Relaxed structures from a DFT study of one Nb atom on free-standing monolayer 1T-TiS2 with two S vacancies, one in each face and as close as they can be

They can include metastable forms and reference structures, such as a clean host or a free molecule. Learned potentials proposed many of the starting structures, and made any amorphous part.

A slab (NbS30Ti16, net moment 5 μB), relaxed in r2SCAN+rVV10:
47
Lattice="13.645 0 0 -6.8225 11.8169 0 0 0 17" pbc="T T F"
S 7.704 7.789 6.737
S 4.534 2.582 7.05
S 5.993 5.185 7.079
S 9.427 5.18 7.178
S -0.876 5.365 7.243
S 2.544 5.432 7.229
S -2.572 8.343 7.165
S -0.793 11.325 7.236
S -4.164 11.524 7.157
S 7.719 2.372 7.285
S 11.026 2.374 7.344
S 0.847 8.376 7.266
S 0.706 2.316 7.399
S 4.353 8.537 7.413
S 2.515 11.335 7.359
Ti -5.484 9.758 7.739
Ti 2.813 1.884 8.306
Ti 5.994 7.037 8.328
Ti 9.379 7.152 8.486
Ti 0.843 4.507 8.643
Ti -0.869 7.376 8.611
Ti -2.494 10.3 8.594
S 6.4 10.993 8.597
Ti 5.955 1.445 8.686
Ti 7.702 4.257 8.705
Ti 4.328 4.465 8.665
Ti 11.05 4.473 8.723
Ti 2.56 7.355 8.652
Ti 0.708 10.296 8.736
Ti 12.537 1.644 8.796
Ti 3.931 10.416 8.829
Ti 9.222 1.462 8.885
Nb -4.96 11.526 9.564
S -4.433 9.213 9.836
S 7.61 6.426 9.918
S 4.103 0.562 9.974
S 2.556 3.441 10.016
S 4.357 6.447 9.989
S 5.963 3.437 10.101
S -2.581 6.396 10.05
S 0.851 6.406 10.064
S -0.939 9.3 10.121
S 7.552 0.442 10.203
S -0.85 3.436 10.168
S 9.358 3.481 10.187
S 2.501 9.309 10.196
S 11.024 0.495 10.263

A slab (NbS30Ti16, net moment 1 μB), relaxed in r2SCAN+rVV10:
47
Lattice="13.645 0 0 -6.8225 11.8169 0 0 0 17" pbc="T T F"
S 1.972 11.532 6.445
S 11.1 2.576 6.684
S 0.98 2.535 6.775
S 4.286 2.582 6.945
S 7.511 2.601 6.854
S -0.805 5.518 6.885
S 2.694 5.539 6.979
S 9.377 5.541 7.049
S 1.026 8.415 7.044
S 4.616 8.41 7.019
S 6.075 5.502 7.081
S -1.209 11.286 7.095
S -2.543 8.44 7.307
S 7.882 8.642 7.596
Ti 3.241 10.131 7.705
Ti 9.178 1.529 7.988
Ti -0.828 1.793 8.025
Nb 5.96 10.177 8.117
Ti 0.929 4.501 8.247
Ti 11.065 4.437 8.272
Ti 5.897 1.525 8.419
Ti 2.686 1.797 8.375
Ti -0.744 7.275 8.403
Ti 0.594 10.447 8.37
Ti 4.394 4.523 8.46
Ti 7.718 4.455 8.465
Ti 2.563 7.272 8.565
Ti -4.044 7.22 8.748
Ti 6.109 7.225 8.721
S 0.936 0.065 8.771
S 11.231 0.108 8.775
Ti -2.294 10.191 8.92
S -0.785 3.324 9.643
S 9.495 3.28 9.647
S 7.758 0.585 9.667
S 2.519 9.436 9.73
Ti -5.617 9.74 9.665
S 4.116 0.551 9.826
S 2.555 3.516 9.813
S 6.004 3.443 9.873
S -2.297 6.183 9.919
S 0.912 6.345 9.86
S 4.278 6.409 9.979
S -0.604 9.263 10.05
S 7.828 6.236 10.072
S 5.914 9.21 10.317
S -3.708 8.996 10.555

A slab (NbS30Ti16, net moment 1 μB), relaxed in r2SCAN+rVV10:
47
Lattice="13.645 0 0 -6.8225 11.8169 0 0 0 17" pbc="T T F"
S 11.114 2.498 6.712
S 1.013 2.57 6.661
S 4.394 2.538 6.834
S -0.857 5.485 6.791
S 2.698 5.528 6.836
S 7.663 2.492 6.878
S 6.057 5.538 6.972
S 9.357 5.508 6.957
S 0.843 8.351 6.955
S 2.475 11.225 6.986
S -2.61 8.473 7.142
S -1.007 11.254 7.055
S 4.312 8.589 7.187
S 7.751 8.585 7.373
Nb 6.01 10.319 7.772
Ti -0.757 1.821 8.004
Ti 0.974 4.555 8.084
Ti 9.292 1.51 8.186
Ti 2.766 1.792 8.222
Ti 11.032 4.478 8.22
Ti 4.401 4.535 8.337
Ti -0.808 7.286 8.288
S 1.091 0.026 8.422
Ti 6.008 1.48 8.369
Ti 7.697 4.455 8.408
Ti 2.536 7.365 8.394
Ti 0.701 10.307 8.38
Ti -4.162 7.339 8.575
Ti 5.97 7.299 8.594
Ti -2.343 10.194 8.755
Ti 3.613 10.238 8.798
S 11.498 0.408 9.263
Ti 7.869 9.759 9.455
S -0.744 3.418 9.55
S 7.777 0.501 9.748
S 4.145 0.551 9.702
S 9.489 3.365 9.684
S 2.553 3.507 9.66
S 0.827 6.275 9.707
S 6.006 3.45 9.781
S -2.423 6.218 9.797
S 4.198 6.335 9.864
S 7.719 6.321 9.937
S -0.74 9.203 9.957
S 2.187 9.087 10.072
S 5.699 9.348 10.078
S -3.822 9.032 10.339

A slab (NbS30Ti16, net moment 3 μB), relaxed in r2SCAN+rVV10:
47
Lattice="13.645 0 0 -6.8225 11.8169 0 0 0 17" pbc="T T F"
S 0.971 2.8 6.554
S 4.52 2.591 6.661
S 7.712 2.546 6.917
S 2.709 5.534 6.935
S -0.968 5.52 7.04
S 6.092 5.496 7.092
S 0.921 8.356 7.129
S -0.796 11.187 7.063
S 9.386 5.504 7.206
S -2.613 8.436 7.254
S 4.392 8.408 7.367
S 2.905 11.235 7.38
S 7.645 8.438 7.478
S 11.41 2.306 7.602
S -5.567 11.692 7.661
Ti 2.798 1.665 7.822
Ti 0.907 4.615 8.161
Ti 5.933 1.46 8.285
Ti 9.126 1.459 8.295
Ti 4.425 4.48 8.3
Ti 7.736 4.417 8.534
Ti 2.549 7.265 8.542
Ti -0.781 7.378 8.51
Ti 0.955 10.319 8.539
Nb 0.061 1.863 8.578
Ti -2.548 4.57 8.589
Ti -2.244 10.238 8.689
Ti 5.998 7.197 8.813
Ti -4.211 7.354 8.755
Ti 4.191 9.991 8.988
Ti 7.562 9.95 9.176
S 4.086 0.559 9.524
S 2.216 3.077 9.547
S 12.489 0.031 9.848
S 7.675 0.532 9.845
S 5.885 3.352 9.78
S 9.358 3.324 9.942
S 0.879 6.341 9.894
Ti 11.306 2.068 9.973
S 4.174 6.123 9.976
S -0.706 3.629 10.147
S 7.752 6.22 10.122
S -2.459 6.41 10.078
S -0.72 9.321 10.054
S 2.469 9.207 10.17
S -4.151 9.392 10.195
S 5.862 8.941 10.446

A slab (NbS30Ti16, net moment 3 μB), relaxed in r2SCAN+rVV10:
47
Lattice="13.645 0 0 -6.8225 11.8169 0 0 0 17" pbc="T T F"
S 1.158 2.856 6.579
S 4.471 2.565 6.826
S 7.59 2.522 6.937
S -0.888 5.512 7.026
S 2.717 5.557 7
S 6.082 5.483 7.105
S 9.395 5.473 7.147
S 0.911 8.354 7.184
S -0.844 11.199 7.186
S -2.588 8.439 7.278
S 11.154 2.258 7.358
S 4.361 8.393 7.375
S 7.651 8.442 7.439
S 2.82 11.198 7.417
S -5.483 11.752 7.668
Nb -0.302 1.74 8.078
Ti 2.844 1.754 8.151
Ti 8.996 1.432 8.31
Ti 0.949 4.477 8.283
Ti 5.904 1.462 8.438
Ti 4.413 4.498 8.433
Ti 7.724 4.405 8.512
Ti -2.526 4.551 8.502
Ti -0.776 7.321 8.517
Ti 2.53 7.232 8.591
Ti 0.909 10.291 8.63
Ti -4.207 7.312 8.712
Ti 6.003 7.19 8.788
Ti -2.279 10.206 8.784
Ti 4.14 9.97 8.988
Ti 7.557 9.942 9.135
S 4.089 0.526 9.727
S 2.581 3.388 9.719
S 5.659 11.785 9.705
Ti 11.277 1.967 9.785
S -0.613 3.433 9.829
S 9.379 3.316 9.897
S 5.968 3.398 9.872
S 0.865 6.329 9.946
S 7.656 0.513 9.952
S 4.207 6.212 10.041
S -2.458 6.325 10.04
S 7.768 6.223 10.091
S -0.757 9.258 10.12
S 2.458 9.194 10.228
S -4.189 9.343 10.199
S 5.883 8.943 10.421

A slab (NbS30Ti16, net moment 1 μB), relaxed in r2SCAN+rVV10:
47
Lattice="13.645 0 0 -6.8225 11.8169 0 0 0 17" pbc="T T F"
S 7.709 8.397 6.709
S -4.099 11.428 6.665
S 4.394 2.555 6.84
S -2.511 8.344 6.789
S -0.685 11.407 6.845
S 5.988 5.399 6.889
S 7.838 2.489 6.984
S 9.441 5.365 6.957
S 0.829 8.391 6.956
S 4.129 8.363 6.979
S -0.798 5.34 7.129
S 2.421 5.339 7.055
S 2.775 11.281 7.192
S 11.315 2.431 7.377
Nb 11.949 0.06 7.784
Ti -5.624 10.266 8.011
Ti -2.395 10.391 8.098
Ti 2.941 1.493 8.222
Ti 5.95 7.325 8.18
Ti 9.403 7.34 8.212
Ti 6.123 1.558 8.341
Ti -0.925 7.501 8.297
Ti 4.275 4.484 8.379
Ti 7.699 4.469 8.412
Ti 2.44 7.294 8.38
Ti 0.81 10.343 8.401
S 0.572 0.934 8.459
Ti 9.302 1.534 8.604
Ti -2.546 4.564 8.565
Ti 0.819 4.714 8.739
Ti 3.849 9.84 8.79
S 6.097 9.759 9.272
Ti 12.387 1.953 9.461
S -4.238 9.475 9.561
S 4.319 0.477 9.672
S 2.537 3.329 9.685
S 4.319 6.498 9.744
S 7.65 6.554 9.678
S -0.972 9.412 9.725
S 5.982 3.497 9.784
S -2.655 6.624 9.796
S 7.587 0.486 9.869
S 9.329 3.538 9.934
S 0.774 6.59 9.957
S 10.946 0.278 10.087
S 2.149 9.182 10.078
S -0.916 4.014 10.335

A slab (NbS30Ti16, net moment 1 μB), relaxed in r2SCAN+rVV10:
47
Lattice="13.645 0 0 -6.8225 11.8169 0 0 0 17" pbc="T T F"
Nb 11.139 0.614 6.579
S 4.524 2.626 7.187
S -4.148 11.171 7.227
S 11.079 2.803 7.338
S 6.179 5.582 7.309
S 7.787 2.569 7.379
S 7.783 8.31 7.351
S 4.297 8.466 7.43
S 2.483 11.316 7.397
S -0.86 5.57 7.532
S 9.442 5.555 7.491
S -2.463 8.381 7.499
S 0.906 8.429 7.541
S -0.75 11.363 7.467
S 6.237 11.468 7.455
S 2.533 5.376 7.641
Ti 3.104 1.281 8.269
S 1.143 2.401 8.376
Ti 4.607 4.692 8.604
Ti 7.789 10.079 8.688
Ti 9.46 1.541 8.775
Ti 6.201 1.568 8.81
Ti 12.521 1.65 8.793
Ti 4.344 10.487 8.782
Ti 7.826 4.525 8.918
Ti 2.635 7.506 8.92
Ti 6.033 7.499 8.871
Ti -2.393 10.313 8.856
Ti -2.6 4.509 9.02
Ti 0.638 4.741 8.956
Ti -4.136 7.372 8.979
Ti -0.798 7.578 9.001
Ti 0.96 10.432 8.964
S 4.229 0.677 10.118
S 5.944 3.548 10.169
S 4.36 6.411 10.221
S -4.245 9.489 10.247
S 6.085 9.492 10.206
S 7.736 0.615 10.294
S 11.139 0.586 10.311
S 9.368 3.471 10.341
S 7.727 6.469 10.307
S 2.693 9.435 10.306
S -0.892 3.544 10.358
S -2.526 6.511 10.421
S 0.929 6.497 10.409
S -0.766 9.51 10.4
